Computed values

## CoSi (P213), randomly placed interstitial C atoms, 3.1 per 100 lattice sites
r2SCAN on PBEsol geometries results
remark: the interstitials may not be on their most stable site
rough proportion of the projected density of states (PDOS) at the Fermi energy due to cobalt: 92 %
rough proportion of the projected density of states (PDOS) at the Fermi energy due to silicon: 6 %
rough proportion of the projected density of states (PDOS) at the Fermi energy due to carbon: 2 %

## TiN (Fm-3m), Cl randomly substituted for N, 5.8 per 100 lattice sites, or 12% of the N sites
r2SCAN on PBEsol geometries results
rough proportion of the projected density of states (PDOS) at the Fermi energy due to titanium: 91 %
rough proportion of the projected density of states (PDOS) at the Fermi energy due to nitrogen: 8 %
rough proportion of the projected density of states (PDOS) at the Fermi energy due to chlorine: 1 %

## NiSi2 (Fm-3m), Si randomly substituted for Ni, 2.9 per 100 lattice sites, or 9% of the Ni sites
r2SCAN on PBEsol geometries results
rough proportion of the projected density of states (PDOS) at the Fermi energy due to nickel: 62 %
rough proportion of the projected density of states (PDOS) at the Fermi energy due to silicon: 38 %

## NiAl (Pm-3m), randomly placed Ni atoms on Al sites, 6.1 per 100 lattice sites, or 12% of the Al sites
r2SCAN on PBEsol geometries results
rough proportion of the projected density of states (PDOS) at the Fermi energy due to nickel: 94 %
rough proportion of the projected density of states (PDOS) at the Fermi energy due to aluminum: 6 %

## amorphous solid PtAl, melt-quenched
r2SCAN on PBEsol geometries results
remark: a learned potential made the glass
approx. PDOS_Pt(EF)/ΣPDOS(EF): 86 %
approx. PDOS_Al(EF)/ΣPDOS(EF): 14 %

## PtSi (Pnma), vacancies created by randomly removing Si atoms, 12.0 per 100 lattice sites, or 24% of the Si sites
r2SCAN on PBEsol geometries results
remark: the perfect host distorts too; a cell changed shape, which a film might not allow
rough proportion of the projected density of states (PDOS) at the Fermi energy due to silicon: 16 %
rough proportion of the projected density of states (PDOS) at the Fermi energy due to platinum: 84 %

## Pd2Si (P-62m), Pd randomly substituted for Si, 3.2 per 100 lattice sites, or 10% of the Si sites
r2SCAN on PBEsol geometries results
remark: many defects may have changed form on relaxing
rough proportion of the projected density of states (PDOS) at the Fermi energy due to silicon: 11 %
rough proportion of the projected density of states (PDOS) at the Fermi energy due to palladium: 89 %

## amorphous solid Cu80Al20, melt-quenched
r2SCAN on PBEsol geometries results
remark: one sample is partly crystalline; a learned potential made the glass
approx. PDOS_Cu(EF)/ΣPDOS(EF): 92 %
approx. PDOS_Al(EF)/ΣPDOS(EF): 8 %

## AuAl (P21/m), randomly placed Au atoms on Al sites, 6.0 per 100 lattice sites, or 12% of the Al sites
r2SCAN on PBEsol geometries results
remark: the perfect host distorts too; a cell changed shape, which a film might not allow
rough proportion of the projected density of states (PDOS) at the Fermi energy due to aluminum: 21 %
rough proportion of the projected density of states (PDOS) at the Fermi energy due to gold: 79 %

## Al2Lu (Fd-3m), vacancies created by randomly removing Al atoms, 5.9 per 100 lattice sites, or 9% of the Al sites
r2SCAN on PBEsol geometries results
rough proportion of the projected density of states (PDOS) at the Fermi energy due to lutetium: 84 %
rough proportion of the projected density of states (PDOS) at the Fermi energy due to aluminum: 16 %

## TiSi (Pnma), vacancies created by randomly removing Ti atoms, 6.2 per 100 lattice sites, or 12% of the Ti sites
r2SCAN on PBEsol geometries results
rough proportion of the projected density of states (PDOS) at the Fermi energy due to titanium: 92 %
rough proportion of the projected density of states (PDOS) at the Fermi energy due to silicon: 8 %

## NiSi (Pnma), randomly placed interstitial C atoms, 6.2 per 100 lattice sites, begun on the site that a DFT search chose
r2SCAN on PBEsol geometries results
remark: the interstitials may not be on their most stable site; a cell changed shape, which a film might not allow; not fully relaxed
rough proportion of the projected density of states (PDOS) at the Fermi energy due to nickel: 80 %
rough proportion of the projected density of states (PDOS) at the Fermi energy due to silicon: 16 %
rough proportion of the projected density of states (PDOS) at the Fermi energy due to carbon: 4 %